First-principles data

pristine Ru(0001) slab, band of the Si-H stretch of SiH bonded to three Ru (one mode per cell) at the reacting site after the step SiH3* → SiH2* + H* (earlier: SiH4 dissociates at its bond to H), cell covering 1.0 square nanometres | PBEsol (remark: such values missed their lab check in r2SCAN+rVV10; other bonds also changed, which the equation doesn't show; the product may have lower forms) | band position (harmonic approximation) 2095 1/cm
GaAs(110) with OH and H coadsorbed one per site on all first-layer Ga and As atoms respectively, band of the antisymmetric deformation of CH3 bonded to Si (6 modes per cell) at the reacting site after the step O-H* + SiMe3(NMe2) → O-SiMe3* + HNMe2, cell covering 1.4 square nanometres | r2SCAN+rVV10 (remark: the product may have lower forms) | intensity-weighted harmonic frequency ΣI_iω_i/ΣI_i 1452 1/cm | vibrational wavenumber in the harmonic approximation with hydrogen exchanged for deuterium 1047 1/cm
Ge-I, substitutional indium impurity complexed with a lithium interstitial defect, at the measured lattice, charge 0, C3v symmetry, local vibrational mode: the 2nd highest of 2, 2-fold degenerate | PBEsol | harmonic wavenumber for a supercell of 64 lattice sites with single-k-point sampling 337 1/cm
α-cristobalite SiO2(101) with 4.9 single silanols per nm², band of the umbrella of CH3 bonded to Si (2 modes per cell) at the reacting site after the step O-H* + SiMe3(NEt2) → O-SiMe2(NEt2)* + CH4, 1.6 nm² cell | r2SCAN+rVV10 (remark: such values missed their lab check in r2SCAN+rVV10; the product may have lower forms) | intensity-weighted harmonic frequency ΣI_iω_i/ΣI_i 1275 1/cm | vibrational wavenumber in the harmonic approximation with hydrogen exchanged for deuterium 1014 1/cm
pristine Mo(110) slab, band of the umbrella of CH3 bonded to three Mo (mixed with the antisymmetric deformation of CH3 bonded to three Mo; one mode per cell) at the reacting site after the step InMe3 → InMe2* + Me*, cell covering 1.1 square nanometres | r2SCAN+rVV10 (remark: such values missed their lab check in r2SCAN+rVV10; the product may have lower forms) | band position (harmonic approximation) 1240 1/cm | vibrational wavenumber in the harmonic approximation with hydrogen exchanged for deuterium 917 1/cm
zinc-blende InP (No. 216), nitrogen at the phosphorus position complexed with sulfur at the phosphorus position, charge +1, Cs symmetry, local vibrational mode: the 3rd highest of 3 | RPBE at r2SCAN's lattice | harmonic wavenumber for a supercell of 64 lattice sites with single-k-point sampling 408 1/cm
molybdenite (MoS<sub>2</sub>) (No. 194), rhenium at the molybdenum position complexed with a hydrogen interstitial defect, 2H polytype, at the measured lattice, charge 0, Cs symmetry, local vibrational mode: the 2nd highest of 3, a bend or wag of H across its bond to S | PBEsol | harmonic wavenumber ν̃ 779 1/cm
a-InGaZnO<sub>4</sub> surface at a coverage of 6.9 OH/nm², band of the bend of OH bonded to Al and In (the higher in wavenumber of 2 such; one mode per cell) at the reacting site after the step O-H* + AlMe3 → O-AlMe2* + CH4, cell covering 1.2 square nanometres | PBEsol (remark: such values missed their lab check in r2SCAN+rVV10; one small patch, and a learned potential made the glass; the product may have lower forms) | band position (harmonic approximation) 784 1/cm
beta-Ga<sub>2</sub>O<sub>3</sub>, silicon at the gallium position complexed with a native oxygen interstitial, charge -1, at a 4-fold site of Ga, C1 symmetry, local vibrational mode: the highest of 3 | r²SCAN (remark: its lab check passed, but had no case like this; the structure may be metastable in r2SCAN) | harmonic wavenumber ν̃ 936 1/cm | harmonic frequency with the defect's ²⁸Si replaced by ³⁰Si 934 1/cm | harmonic frequency ω with the defect oxygen atom labeled as ¹⁸O instead of ¹⁶O 924 1/cm | harmonic LVM frequency with one ¹⁶O located 1.71 Å from the defect Si replaced by ¹⁸O 911 1/cm
BN (F-43m), vacancy of B next to interstitial H, charge -1, C1 but nearly C3v symmetry, local vibrational mode: the highest of 2, mainly a stretch of N-H | r²SCAN | harmonic wavenumber ν̃ 3043 1/cm | harmonic LVM frequency ω after D-for-H substitution at the defect 2227 1/cm | harmonic wavenumber after ¹⁴N → ¹⁵N isotope substitution at an N site 1.04 Å from the defect H atom 3037 1/cm
hydroxylated α-Al2O3(0001), with 15.3 bridging OH per nm², band of the antisymmetric C-H stretch of CH3 bonded to C (mixed with the C-H stretch of CH2 bonded to two C; 2 modes per cell) at the reacting site after the step O-H* + Si(nPr)Cl3 → O-Si(nPr)Cl2* + HCl, 1.4 nm² cell | r2SCAN+rVV10 (remark: such values missed their lab check in r2SCAN+rVV10; the product may have lower forms) | intensity-weighted harmonic frequency ΣI_iω_i/ΣI_i 3060 1/cm | band position with Morse anharmonic correction 2931 1/cm | vibrational wavenumber in the harmonic approximation with hydrogen exchanged for deuterium 2266 1/cm
β-Si<sub>3</sub>N<sub>4</sub>(0001) surface terminated with 6.0 NH<sub>2</sub> and 6.0 NH per nm², band of the bend of NH bonded to Ru and Si (mixed with the bend of CH bonded to two C and Ru; the higher in wavenumber of 2 such; one mode per cell) at the reacting site after the step N-H* + Ru(EtCp)(dmpd) → N-Ru(EtCp)* + Hdmpd (dmpd = 2,4-dimethylpentadienyl), cell covering 1.5 square nanometres | rev-vdW-DF2 (remark: such values missed their lab check in r2SCAN+rVV10; the product may have lower forms) | band position (harmonic approximation) 1005 1/cm